LiCaVF6 (P312) / r2SCAN+U / computed minimum direct band gap: 1.91 eV
AgNi2O6Ru (R3, No. 146) / HSE06 / computed minimum direct band gap: 1.32 eV
BaCaOSb2Sr2 (I4mm, No. 107) / HSE06 / computed minimum direct band gap: 1.48 eV / computed energy gap including spin-orbit interaction: 1.27 eV / computed minimum vertical band gap in the presence of SOC: 1.27 eV
CuGdS2SrTe (Cmcm, No. 63) / r2SCAN+rVV10 / computed minimum direct band gap: 1.07 eV / computed energy gap including spin-orbit interaction: 1.02 eV
Ba4Se3Te (Pmmm, No. 47) / r2SCAN+rVV10 / computed minimum direct band gap: 2.10 eV / computed energy gap including spin-orbit interaction: 1.92 eV
Ba3HfO9Sn2 (P-3m1, No. 164) / HSE06 / computed minimum direct band gap: 4.60 eV / computed energy gap including spin-orbit interaction: 4.33 eV / computed minimum vertical band gap in the presence of SOC: 4.56 eV
Cs2AgNbS4 (Fddd) / HSE06 / computed minimum direct band gap: 2.97 eV / computed energy gap including spin-orbit interaction: 2.79 eV
C12H15NO5 (P21, No. 4) / r2SCAN+rVV10 / computed minimum direct band gap: 2.80 eV
Cs2PbCdO4 (I-4) / HSE06 / computed minimum direct band gap: 2.33 eV / computed energy gap including spin-orbit interaction: 2.35 eV / computed minimum vertical band gap in the presence of SOC: 2.35 eV
BrF6K3 (P21/c, No. 14) / r2SCAN / computed minimum direct band gap: 3.57 eV
B4O7Yb (Pmn21, No. 31) / r2SCAN / computed minimum direct band gap: 2.29 eV / computed energy gap including spin-orbit interaction: 1.69 eV
Dy3Si3O10F (P21/c) / HSE06 (remark: 4f levels left out) / computed minimum direct band gap: 7.01 eV
Li4NiO6Rh (C2, No. 5) / HSE06 / computed minimum direct band gap: 1.31 eV
B12ClCs3H12 (R-3m, No. 166) / HSE06 / computed minimum direct band gap: 6.38 eV / computed energy gap including spin-orbit interaction: 6.35 eV
Na2Rb2SeTe (P4mm, No. 99) / HSE06 / computed minimum direct band gap: 2.81 eV / computed energy gap including spin-orbit interaction: 2.54 eV / computed minimum vertical band gap in the presence of SOC: 2.57 eV
Li2O4SnZn (Pc, No. 7) / HSE06 / computed minimum direct band gap: 3.69 eV / computed energy gap including spin-orbit interaction: 3.69 eV / computed minimum vertical band gap in the presence of SOC: 3.69 eV
Cr9Ga3O19Sr (P63/mmc, No. 194) / HSE06 / computed minimum direct band gap: 3.73 eV
F5Ni3O (Amm2, No. 38) / HSE06 / computed minimum direct band gap: 2.60 eV
K2Pa2PuTe6 (C2/m, No. 12) / HSE06 / computed minimum direct band gap: 0.45 eV
Rb3Se3Ti (C2/m, No. 12) / HSE06 / computed minimum direct band gap: 1.98 eV
BiZnFeO5 (P21/c) / HSE06 / computed minimum direct band gap: 1.76 eV / computed energy gap including spin-orbit interaction: 1.63 eV
AsCa4NTe (Cmcm, No. 63) / HSE06 / computed minimum direct band gap: 1.83 eV / computed energy gap including spin-orbit interaction: 1.41 eV / computed minimum vertical band gap in the presence of SOC: 1.77 eV
TlCdVO4 (P21/m) / HSE06 / computed minimum direct band gap: 4.30 eV / computed energy gap including spin-orbit interaction: 3.94 eV / computed minimum vertical band gap in the presence of SOC: 4.27 eV
La2NiO4 (P42/ncm, No. 138) / HSE06 / computed minimum direct band gap: 3.88 eV
Ba2NdO6Ru (C2/m, No. 12) / HSE06 (remark: 4f levels left out) / computed minimum direct band gap: 2.46 eV
Rb2RhSe2 (Immm, No. 71) / HSE06 / computed minimum direct band gap: 1.45 eV
FePtSb2Ti2 (I-42d, No. 122) / HSE06 / computed minimum direct band gap: 1.62 eV / computed energy gap including spin-orbit interaction: 1.55 eV / computed minimum vertical band gap in the presence of SOC: 1.57 eV
C28H28P6 (P-1) / HSE06 / computed minimum direct band gap: 3.90 eV / computed energy gap including spin-orbit interaction: 3.88 eV
C19H12O2S2 (C2/c, No. 15) / HSE06 / computed minimum direct band gap: 3.44 eV / computed energy gap including spin-orbit interaction: 3.40 eV
silver hexafluorotantalate (P42/mcm, No. 132) / GW (G0W0@r2SCAN) / computed minimum direct band gap: 7.32 eV / Z(VBM): 0.80 / QP renormalization factor Z_CBM: 0.85 / computed energy gap including spin-orbit interaction: 7.15 eV / computed minimum vertical band gap in the presence of SOC: 7.18 eV
Ra3S8Sb2 (P-3m1, No. 164) / HSE06 / computed minimum direct band gap: 2.47 eV / computed energy gap including spin-orbit interaction: 2.46 eV / computed minimum vertical band gap in the presence of SOC: 2.48 eV
F8KNa2Zr (P2/m, No. 10) / HSE06 / computed minimum direct band gap: 4.24 eV